We ran r2SCAN+rVV10 on an F atom (bonded to C, and to Mg of the surface; F-C 1.44 Å, F-surface Mg 2.22 Å; one of 2 alike) of intact adsorbed hexafluorobutadiene on bare MgO(100) (coverage 0.71 per nm²) (remark: at best metastable, as a reacted form is lower) and found that its height above the topmost non-hydrogen atom of the adsorbate-free surface is 2.1 Å.
When a Xe atom (no bond to the surface) of reacted XeF2 (split into Xe (with no bond to the surface) and 2 × F (on Hf)) on aminated m-HfO2(001) (3.8 μ-NH2 nm⁻², 3.8 μ-OH nm⁻²) (coverage 0.95 per nm²) is calculated with r2SCAN+rVV10 (remark: the surface is metastable, as it has a lower form; other products may be lower), the height above the topmost non-hydrogen atom of the adsorbate-free surface is 3.3 Å.
When an O atom (in C3NiO3; bonded to C; O-C 1.13 Å) of the adsorbed product of the step Ni(CO)4 → Ni(CO)3* + CO* on bare Pt(111) (coverage 0.94 per nm²) is calculated with r2SCAN+rVV10 (remark: the program warned about the relaxation's electronic state; the product may have lower forms), the height above the topmost non-hydrogen atom of the adsorbate-free surface is 4.8 Å.